*Mo(NH₃)(CO)₅ → *Mo(CO)₅ + *NH₃ on β-Mo₂N(001) (Mo/N-terminated) by harmonic transition-state theory on optB88-vdW//rev-vdW-DF2 (remark: the same calculation in rev-vdW-DF2 missed its lab check on barriers; only an estimate, as no saddle converged; further bonds break past the saddle) -> log₁₀ of the forward rate constant kf (s⁻¹) at 200 °C 3.0, log₁₀ of the forward rate constant kf (s⁻¹) at 300 °C 4.9, log₁₀ of the forward rate constant kf (s⁻¹) at 400 °C 6.2
Ru(cyclo-CH₂CHCHCHCHCH)* → Ru* + cyclo-CH₂CHCHCHCHCH* on Ru(101̄5) by harmonic transition-state theory on r2SCAN+rVV10//rev-vdW-DF2 (remark: the same calculation in rev-vdW-DF2 missed its lab check on barriers; an adsorbate's ring lies on the surface, and has nearly left its metal; DFT didn't follow the whole path) -> log₁₀ of the forward rate constant kf (s⁻¹) at 200 °C 0.2, log₁₀ of the forward rate constant kf (s⁻¹) at 300 °C 2.4, log₁₀ of the forward rate constant kf (s⁻¹) at 400 °C 3.9
CH₃C(ads) → CH₂C(ads) + H(ads) on the Rh(100) surface by harmonic transition-state theory on optB88-vdW//rev-vdW-DF2 (remark: the same calculation in rev-vdW-DF2 missed its lab check on barriers) -> log₁₀ of the forward rate constant kf (s⁻¹) at 200 °C 5.5, log₁₀ of the forward rate constant kf (s⁻¹) at 300 °C 6.7, log₁₀ of the forward rate constant kf (s⁻¹) at 400 °C 7.6, log10 of the reverse rate constant in s⁻¹ at 300 °C, per site at unit coverages 7.9
reaction Al(dmap)Cl* → AlCl* + dmap* on Al/Cu-terminated θ-CuAl2(101), dmap: 1-dimethylamino-2-propoxide by harmonic transition-state theory on RPBE//rev-vdW-DF2 -> log₁₀ of the forward rate constant kf (s⁻¹) at 200 °C 2.5, log₁₀ of the forward rate constant kf (s⁻¹) at 300 °C 4.5, log₁₀ of the forward rate constant kf (s⁻¹) at 400 °C 5.8, log10 of the reverse rate constant in s⁻¹ at 300 °C, per site at unit coverages 9.3
H₂_ads → 2 H_ads on Mo(110) (PF₃ precoverage = 3.6 nm⁻²), 1.12 nm² cell by harmonic transition-state theory on rev-vdW-DF2 (remark: this method missed its lab check on clean surfaces' barriers; it may split as it lands) -> log₁₀ of the forward rate constant kf (s⁻¹) at 200 °C 12.4, log₁₀ of the forward rate constant kf (s⁻¹) at 300 °C 12.5, log₁₀ of the forward rate constant kf (s⁻¹) at 400 °C 12.6
decomposition of adsorbed Al(C₂H₅)₃ to adsorbed Al(C₂H₅)₂ and adsorbed C₂H₅ on Al/Ru-terminated RuAl(110) by harmonic transition-state theory on RPBE//rev-vdW-DF2 -> log₁₀ of the forward rate constant kf (s⁻¹) at 200 °C 10.0, log₁₀ of the forward rate constant kf (s⁻¹) at 300 °C 10.6, log₁₀ of the forward rate constant kf (s⁻¹) at 400 °C 11.1, log10 of the reverse rate constant in s⁻¹ at 300 °C, per site at unit coverages 6.2, log10 γ at 300 °C, γ = reaction probability per gas-surface collision -4.2
reaction [CH3][N]1[SiH2]2[N]([CH3])[C]12[CH3]* → cyclo[C(CH3)N(CH3)SiH2N(CH3)]* on Ni/Si-terminated NiSi(010) (axes b < a < c) by harmonic transition-state theory on RPBE//rev-vdW-DF2 (remark: a bond is so stretched that an adsorbate may be little more than its pieces; further bonds break past the saddle) -> log₁₀ of the forward rate constant kf (s⁻¹) at 200 °C 8.8, log₁₀ of the forward rate constant kf (s⁻¹) at 300 °C 9.6, log₁₀ of the forward rate constant kf (s⁻¹) at 400 °C 10.2
elementary step Ir(acac)(CO)₂* → Ir(CO)₂* + acac* on Ir(211) predosed with Si to 2.2 per nm², 1.82 nm² cell, acac: acetylacetonate by harmonic transition-state theory on optB88-vdW//rev-vdW-DF2 (remark: the same calculation in rev-vdW-DF2 missed its lab check on clean surfaces' barriers; the saddle has no imaginary mode on a rigid slab; may be too fast, as any rise to the separated fragments isn't counted) -> log₁₀ of the forward rate constant kf (s⁻¹) at 200 °C 7.1, log₁₀ of the forward rate constant kf (s⁻¹) at 300 °C 8.4, log₁₀ of the forward rate constant kf (s⁻¹) at 400 °C 9.3, log10 γ at 300 °C, γ = reaction probability per gas-surface collision 0.0
the reaction Mo(C6H6)2* → Mo(C6H6)* + C6H6* on Si-terminated tetragonal MoSi2(112) precovered with 4.8 H per nm², 1.65 nm² cell by harmonic transition-state theory on optB88-vdW//rev-vdW-DF2 (remark: the same calculation in rev-vdW-DF2 missed its lab check on clean surfaces' barriers; the path may rise further; only an estimate, as no saddle converged; may be too fast, as any rise to the separated fragments isn't counted) -> log₁₀ of the forward rate constant kf (s⁻¹) at 200 °C -7.4, log₁₀ of the forward rate constant kf (s⁻¹) at 300 °C -4.0, log₁₀ of the forward rate constant kf (s⁻¹) at 400 °C -1.5, log10 of the reactive uptake coefficient at 300 °C, excluding site blocking by the layer -10.2
the reaction SiHOCH(CH3)2* → SiOCH(CH3)2* + H* on Si/Ti-terminated Ti5Si3(0001) by harmonic transition-state theory on RPBE//rev-vdW-DF2 (remark: the program warned about an electronic state; the barrier may be too low, as DFT didn't follow the whole path) -> log₁₀ of the forward rate constant kf (s⁻¹) at 200 °C 5.4, log₁₀ of the forward rate constant kf (s⁻¹) at 300 °C 6.8, log₁₀ of the forward rate constant kf (s⁻¹) at 400 °C 7.7, log10 of the reverse rate constant in s⁻¹ at 300 °C, per site at unit coverages 1.8
reaction Co(tmeda)Cl2* → Co(CH3N(CH2)CH2CH2N(CH3)CH3)Cl2* + H* on Co/Si-terminated CoSi(100) precovered with 6.4 Cl per nm², 1.56 nm² cell, tmeda: tetramethylethylenediamine by harmonic transition-state theory on RPBE//rev-vdW-DF2 (remark: the barrier may be too low, as DFT didn't follow the whole path; may be too fast, as any rise to the separated fragments isn't counted; the reactant is unbound in this method, so this means little) -> log₁₀ of the forward rate constant kf (s⁻¹) at 200 °C -0.7, log₁₀ of the forward rate constant kf (s⁻¹) at 300 °C 1.8, log₁₀ of the forward rate constant kf (s⁻¹) at 400 °C 3.6
SiHI₂(ads) → SiI₂(ads) + H(ads) on HfSi(210) (Si termination, b < c < a setting) by harmonic transition-state theory on optB88-vdW//rev-vdW-DF2 (remark: the same calculation in rev-vdW-DF2 missed its lab check on barriers; an adsorbate has partly split) -> log₁₀ of the forward rate constant kf (s⁻¹) at 200 °C 8.3, log₁₀ of the forward rate constant kf (s⁻¹) at 300 °C 9.3, log₁₀ of the forward rate constant kf (s⁻¹) at 400 °C 9.9